compound & symmetry & case & functional & remark & spin density integrated over the atom's Voronoi cell [electrons] \\
\hline
ferroelectric orthorhombic hafnium dioxide & - & (F_{O} + H_{i}) complex, charge -1, spin 1/2, on the O site with 3 Hf at a mean 2.10 Å, about C1 symmetry, nucleus: F with 1 H at 2.09 Å and 4 Hf at 2.09 to 2.67 Å, part of the defect, 2.54 Å from the atom with the most spin & r²SCAN on HSE06 geometries & this charge is never the stable one; the electron may be partly the host's own & 0.037 \\
4H-carborundum & P63mc, no. 186 & (Mg_{Si} + Sc_{Si}) complex, 4H polytype, charge 0, spin 3/2, on the hexagonal site of Si and the quasi-cubic site of Si, about Cs symmetry, nucleus: C with 3 Si at 1.85 to 1.86 Å and 1 Mg at 2.11 Å, 3.29 Å from the atom with the most spin, mean of 2 alike & r²SCAN on HSE06 geometries & the ground state is unsure & 0.380 \\